When Zr2GeSiSe2 in P-4m2 is calculated with r2SCAN, the mean interband ε2 from 800 to 2500 nm is 16.